Simulation summary

We ran ωB97M-V/SMD//B3LYP-D4 on the aqueous cleavage of the Si-O bond of Si(NHSiH3)2(OH)-OSiH3 (a cluster model of silicon oxynitride) by acid hydrolysis with H3O⁺ (3 further explicit waters, etchant at 1 mol/L, an alternative to the lowest path found, associative path) (remark: this method missed its lab check) and found that its largest free energy barrier at 25 °C measured from the reactants or any preceding minimum is 74.1 kJ mol⁻¹.

When the hydrolytic cleavage of the Si-Si bond of SiH(SiH₃)(OH)-SiH₃ in liquid water (cluster model for Si) (3 further explicit waters, in pure water, an alternative to the lowest path found, direct path with no adduct) is calculated with ωB97M-V/SMD//B3LYP-D4 (remark: this method missed its lab check), the largest free energy barrier at 25 °C measured from the reactants or any preceding minimum is 103.3 kJ mol⁻¹.

When the cleavage of the Si–C bond in Si(OH)F₂-CH₂SiH₃ (model cluster for SiC or SiCO) by aqueous OH⁻ (3 further explicit waters, etchant at 1 mol/L, associative path) is calculated with ωB97M-V/C-PCM//B3LYP-D4 (remark: this method missed its lab check), the largest free energy barrier at 25 °C measured from the reactants or any preceding minimum is 123.1 kJ mol⁻¹ and the per-bond log10 TST rate (rate in s⁻¹) for 1 M etchant at T = 25 °C is -8.8.

We ran LC-ωPBE-D3(BJ)/SMD//B3LYP-D4 on the aqueous oxidation of the Si-Si bond of SiH2(OH)-SiH2CH3 (a cluster model of carbon-doped silicon) by H2O2 (3 further explicit waters, etchant at 1 mol/L, multistep oxidation) (remark: this method missed its lab check) and found that its largest free energy barrier at 25 °C measured from the reactants or any preceding minimum is 133.1 kJ mol⁻¹ and its per-bond log10 TST rate (rate in s⁻¹) for 1 M etchant at T = 25 °C is -10.5.

When the aqueous cleavage of the Si-N bond of SiF3-NHSiH3 (a cluster model of silicon nitride) by HF with H3O⁺ (3 further explicit waters, etchant at 1 mol/L, its parts already together, associative path) is calculated with r²SCAN-D4/SMD//B3LYP-D4 (remark: this method missed its lab check; rough, as its top isn't a saddle; ωB97M-V's Si-N barriers are far below those from measured etch rates), the Gibbs energy of activation at 25 °C taken as the largest increase from the reactants or any preceding minimum on or off the reaction path is 54.9 kJ mol⁻¹ and the decadic logarithm of the Eyring–Polanyi rate per bond in s⁻¹ at 25 °C with the pre-formed etchant complex at 1 mol dm⁻³ is 3.2.

We ran r²SCAN-D4/SMD//B3LYP-D4 on the aqueous cleavage of the Ge-Ge bond of Ge(GeH3)(SiH3)(OH)-GeH3 (a cluster model of SiGe) by OH⁻ (3 further explicit waters, etchant at 1 mol/L, associative path) (remark: this method missed its lab check; ωB97M-V's barriers for Ge and SiGe are far above those from measured etch rates) and found that its largest free energy barrier at 25 °C measured from the reactants or any preceding minimum is 67.4 kJ mol⁻¹ and its per-bond log10 TST rate (rate in s⁻¹) for 1 M etchant at T = 25 °C is 1.0.

When water-induced Ge–H bond scission in the GeH(GeH₃)₂–H cluster model of Ge in aqueous media (6 further explicit waters, in pure water, direct path with no adduct) is calculated with ωB97M-V/SMD//B3LYP-D4 (remark: this method missed its lab check; ωB97M-V's barriers for Ge and SiGe are far above those from measured etch rates), the largest free energy barrier at 25 °C measured from the reactants or any preceding minimum is 192.5 kJ mol⁻¹ and the per-bond log10 TST rate (rate in s⁻¹) in water alone at T = 25 °C is -20.9.

When the aqueous oxidation of the Si-Si bond of SiH3-SiH3 (a cluster model of silicon) by H2O2 with NH3 (3 further explicit waters, etchant at 1 mol/L, its parts already together, an alternative to the lowest path found, multistep oxidation) is calculated with ωB97M-V/C-PCM//B3LYP-D4 (remark: this method missed its lab check), the largest free energy barrier at 25 °C measured from the reactants or any preceding minimum is 92.7 kJ mol⁻¹.

We ran DLPNO-CCSD(T)/CBS//B3LYP-D4 plus ωB97M-V/SMD solvation on Si–N bond cleavage in Si(CH₃)(NH₂)₂-NHSiH₃ (a cluster model of SiCN) by F⁻ in aqueous solution (3 further explicit waters, etchant at 1 mol/L, associative path) (remark: this method missed its lab check; ωB97M-V's Si-N barriers are far below those from measured etch rates) and found that its largest free energy barrier at 25 °C measured from the reactants or any preceding minimum is 94.5 kJ mol⁻¹ and its per-bond log10 TST rate (rate in s⁻¹) for 1 M etchant at T = 25 °C is -3.8.

When the aqueous cleavage of the Si-O bond of Si(CH3)3-OSiH3 (a cluster model of a low-k organosilicate) by water (helped by H2SO4) (3 further explicit waters, etchant at 1 mol/L, its parts already together, an alternative to the lowest path found, direct path with no adduct) is calculated with LC-ωPBE-D3(BJ)/SMD//B3LYP-D4 (remark: this method missed its lab check), the largest free energy barrier at 25 °C measured from the reactants or any preceding minimum is 94.7 kJ mol⁻¹.

We ran LC-ωPBE-D3(BJ)/SMD//B3LYP-D4 on the oxidation of the Si-Si bond in the silicon cluster model SiH(SiH₃)₂-SiH₃ by aqueous H₂O₂/NH₃ (3 further explicit waters, etchant at 1 mol/L, its parts already together, multistep oxidation) (remark: this method missed its lab check) and found that its largest free energy barrier at 25 °C measured from the reactants or any preceding minimum is 114.4 kJ mol⁻¹ and its decadic logarithm of the Eyring–Polanyi rate per bond in s⁻¹ at 25 °C with the pre-formed etchant complex at 1 mol dm⁻³ is -7.3.

When the aqueous cleavage of the Si-N bond of Si(NH2)2(OH)-NHSiH3 (a cluster model of silicon nitride) by HO2⁻ (keeping its O-O bond) (3 further explicit waters, etchant at 1 mol/L, an alternative to the lowest path found, associative path) is calculated with r²SCAN-D4/SMD//B3LYP-D4 (remark: this method missed its lab check; ωB97M-V's Si-N barriers are far below those from measured etch rates), the largest free energy barrier at 25 °C measured from the reactants or any preceding minimum is 44.6 kJ mol⁻¹.

We ran PBE0-D3(BJ)/SMD//B3LYP-D4 on the attack of H₂SO₄(aq) that breaks the Si–N bond of Si(NHSiH₃)₃-NH₂ (a cluster representing silicon nitride) (3 further explicit waters, etchant at 1 mol/L, its parts already together, associative path) (remark: this method missed its lab check; ωB97M-V's Si-N barriers are far below those from measured etch rates) and found that its largest free energy barrier at 25 °C measured from the reactants or any preceding minimum is 34.2 kJ mol⁻¹ and its decadic logarithm of the Eyring–Polanyi rate per bond in s⁻¹ at 25 °C with the pre-formed etchant complex at 1 mol dm⁻³ is 6.8.

When aqueous Ga-P scission with OH⁻ as the etching species (Ga(OH)₂(H₂O)-PH₂ cluster for GaP) (2 further explicit waters, etchant at 1 mol/L, hydrolysis) is calculated with PBE0-D3(BJ)/SMD//B3LYP-D4 (remark: this method missed its lab check; the metal has fewer neighbors than in many solids, so may react far more easily than its film; the metal may hold too few waters; ωB97M-V's barriers on metals are below measured ones), the largest free energy barrier at 25 °C measured from the reactants or any preceding minimum is 96.1 kJ mol⁻¹ and the per-bond log10 TST rate (rate in s⁻¹) for 1 M etchant at T = 25 °C is -4.0.

We ran LC-ωPBE-D3(BJ)/SMD//B3LYP-D4 on Si–O bond cleavage in Si(OSiH₃)(OH)₂-OSiH₃ (a cluster model of SiO₂) by H₃PO₄ in aqueous solution (3 further explicit waters, etchant at 1 mol/L, associative path) (remark: this method missed its lab check) and found that its largest free energy barrier at 25 °C measured from the reactants or any preceding minimum is 64.3 kJ mol⁻¹ and its per-bond log10 TST rate (rate in s⁻¹) for 1 M etchant at T = 25 °C is 1.5.

We ran LC-ωPBE-D3(BJ)/SMD//B3LYP-D4 on the Ga-O hydrolysis step in acidic wet etching of Ga₂O₃ (modeled by the Ga(OH)F(H₂O)-OGa(OH)₂(H₂O) cluster) with aqueous H₃O⁺ (3 further explicit waters, etchant at 1 mol/L, hydrolysis) (remark: this method missed its lab check; the metal has fewer neighbors than in many solids, so may react far more easily than its film; the metal may hold too few waters; ωB97M-V's barriers on metals are below measured ones; forms with a further bridge, which can be much lower, were left out) and found that its largest free energy barrier at 25 °C measured from the reactants or any preceding minimum is 35.9 kJ mol⁻¹ and its per-bond log10 TST rate (rate in s⁻¹) for 1 M etchant at T = 25 °C is 6.5.